Calculated properties

Calculations on the AuPt2Te3 (0001) surface [P-3m1] (5.1-Å-thick slab) with PET-MAD-S 1.6 (machine-learned potential) yield a γ_surf of 0.24 J/m².
Calculations on a carbon substitutional on arsenic (C_{As}) (site 2 of 3) in Al5InAs6 [P-4m2] (1 out of 12) with r²SCAN (remark: doubtful) yield a total spin magnetic moment of the cell of 0.238 Bohr magnetons and a highest spin moment of any atom of 0.049 Bohr magnetons.
Calculations on the Al3Cu7Ag2 (010) surface [Imm2] (5.5-Å-thick slab) with HISS yield a work function of 4.33 eV.
With r2SCAN+SOC, we obtain for the (11-20) surface of SrLaAg2Ge2 [P-3m1] (4.5 Å film) (remark: doubtful: it includes the strain energy of another functional's geometry) a γ_surf of 1.00 J/m².
Calculations on neutral antisite vanadium on the tellurium sublattice (next to 3 Mn) in a sheet of Mn3VTe8 (36-atom supercell, referenced to the pure elements) with r2SCAN+rVV10 (remark: doubtful: it includes the strain energy of another functional's geometry) yield a ΔEf of 2.32 eV.
With GGA-PBEsol, we obtain for an iodine substitutional on sulfur (I_{S}) (next to 2 Mo and 1 Ta) in a sheet of MoTaS2Se2 (1 out of 12) an energy of substitution of 0.27 eV.
With rVV10, we obtain for a neutral H interstitial in K2NbCl6 [P-3m1] (27-atom cell) a density of electronic states g(E) within roughly 0.4 eV on either side of the Fermi level of 0.635 states/eV per atom.
With HISS, we obtain for a (10-10) thin film of GaLa6Sb2 (approximately 15 Å thick, indexed in the ordered unit cell, with Lu on the outermost La sites) a work function of 3.03 eV.
Calculations on Sn2In3RhLa3 [P-62m] with r²SCAN yield a formation energy of -0.82 eV per atom.
Calculations on a neutral B interstitial in CaPd2P2 [P2/m] (30-atom cell) with HSE yield a density of electronic states g(E) within roughly 0.4 eV on either side of the Fermi level of 0.223 states/eV per atom.
With HSE, we obtain for an antimony substitutional on titanium (Sb_{Ti}) in Ti4O5 [I4/m] (1 out of 16) an energy of substitution of 4.98 eV.
With GGA-PBEsol, we obtain for Ge substituting for Al in Y2ScAlN4 [I-4] (1 in 4) (remark: doubtful: the moment doesn't fit the electron count, so bands are partly filled on this k-mesh) a total spin magnetic moment of the cell of 0.676 Bohr magnetons and a highest spin moment of any atom of 0.028 Bohr magnetons.
Calculations on Ga3Al3As2Sb4 [C222] with HSE yield a V/N of 21.6 Å3/atom.
With GGA-PBEsol, we obtain for a neutral vacant tantalum site (Va_{Ta}) in Ta2ZrK3O9 [P-3m1] (30-atom supercell, referenced to the pure elements) a ΔEf of 18.71 eV.
With HSEsol, we obtain for the SnCa2Se4 (010) surface [Pbam] (11.7-Å-thick slab) (remark: doubtful: it includes the strain energy of another functional's geometry) a γ_surf of 0.64 J/m².
Calculations on an arsenic substitutional on sulfur (As_{S}) (6-fold site) in Au2KRbS2 [Amm2] (1 out of 8) with SOGGA (remark: doubtful: it relaxed to a cell whose proportions differ from the given one's by over 8%) yield a total spin magnetic moment of the cell of 0.999 Bohr magnetons and a highest spin moment of any atom of 0.260 Bohr magnetons.
Calculations on a neutral Ge vacancy (next to 2 Ge and 2 Si) in GeSi2 [Fmmm] (60-atom cell) with r²SCAN yield a theoretical HOMO-LUMO energy gap ΔEHL of 0.000 eV.
Calculations on Co5FeB2 [P2_1] with r²SCAN yield a V/N of 9.4 Å3/atom.
Calculations on Li substituting for Si (site 2 of 3) in Fe11Si5 [Pm-3m] (1 in 10) with HSE12 yield a density of electronic states g(E) within roughly 0.4 eV on either side of the Fermi level of 0.262 states/eV per atom, a spin polarization around the Fermi energy of -18.32 %, a total spin magnetic moment of the cell of 58.25 Bohr magnetons and a highest spin moment of any atom of 3.140 Bohr magnetons.
Calculations on a gold substitutional on rhodium (Au_{Rh}) (site 1 of 3) in AgRh4Sr2Sb3 [P-4m2] (1 out of 16) with GGA-PBEsol yield an energy of substitution of 0.91 eV.
With GGA-PBEsol, we obtain for the cubic calcium zirconium hexafluoride (110) surface [Fm-3m] (12.0-Å-thick slab) a γ_surf of 0.52 J/m².
With r²SCAN, we obtain for Co4Mn2VTa [P4/mmm] a density of electronic states g(E) within roughly 0.4 eV on either side of the Fermi level of 0.497 states/eV per atom, a spin polarization around the Fermi energy of 73.62 %, a highest spin moment of any atom of 3.570 Bohr magnetons and an energy of mixing ΔE_mix (reference states: TaMnCo2 and VMnCo2, both in space group Fm-3m) of 6.398 meV atom⁻¹.
With r2SCAN+SOC, we obtain for a copper substitutional on ruthenium (Cu_{Ru}) in RuVNb4 [P4/mmm] (1 out of 4) an energy of substitution of 1.73 eV.
With r²SCAN, we obtain for a germanium substitutional on aluminum (Ge_{Al}) (4-fold site) in C2A [Ima2] (1 out of 8) an a-axis length of 14.78 angstrom, a unit cell dimension b of 5.330 angstrom, a c-axis lattice parameter of 5.203 angstrom, an avg. dopant–NN distance (4 neighbors) of 1.864 angstrom and a ΔV/V (per-atom volumes) of 0.977 %.
With r²SCAN, we obtain for the Pd7Ti (100) surface [I4/mmm] (7.7-Å-thick slab) a γ_surf of 1.83 J/m².
Calculations on Co9NbTa2 [R-3m] with MACE-MPA-0 (machine-learned potential) yield a V/N of 12.2 Å3/atom.
With GGA-PBEsol, we obtain for Fe4Pd4Ni [I4/mmm] a density of electronic states g(E) within roughly 0.2 eV on either side of the Fermi level of 0.972 states/eV per atom, a spin polarization around the Fermi energy of -68.68 % and a highest spin moment of any atom of 2.891 Bohr magnetons.
With r²SCAN, we obtain for Ag4YLa5 [P4/mmm] an a-axis length of 3.808 angstrom, a c-axis lattice parameter of 20.27 angstrom, a density of 6.862 g/cc, a mean nearest-neighbour (NN) spacing of 3.326 angstrom and a smallest interatomic separation of 3.262 angstrom.
With GGA-PBEsol, we obtain for Al2PtCo2IrMn2 [P-4m2] a density of electronic states g(E) within roughly 0.4 eV on either side of the Fermi level of 0.408 states/eV per atom, a spin polarization around the Fermi energy of 71.55 % and a highest spin moment of any atom of 3.174 Bohr magnetons.
With HSE, we obtain for the InCo4S8 (001) surface [F-43m] (9.6-Å-thick slab) a theoretical band gap of 0.00 eV.
With HSE, we obtain for a neutral Ca vacancy (5-fold site) in Ca4Pt3 [R-3m] (28-atom cell) a density of electronic states g(E) within roughly 0.4 eV on either side of the Fermi level of 0.278 states/eV per atom.
With HSE, we obtain for MgRbH2F [P4/mmm] a theoretical largest gap near EF of 3.816 eV and a theoretical HOMO-LUMO energy gap ΔEHL of 3.816 eV.